isolated Mo adatom on Pt(111) covered with 0.25 ML of I by DFT-PBEsol (remark: functionals disagree on its spin; the added element's arrangement is assumed) → d<sub>TS</sub>(ad–Pt), shortest, lowest-barrier hop 2.35 angstrom, transition-state height above the clean surface's topmost atom, for the lowest-barrier hop -0.27 angstrom, Bader charge at the transition state of the lowest-barrier hop 1.06 e, magnitude of the adatom's Hirshfeld magnetic moment (spin only) at the easiest hop's transition state 0.00 μ_B